Calculated properties

Formula  Space group  Method  Energy of formation [eV/atom]
monoclinic PdPt5Ag2  P2/m  PBEsol  -0.02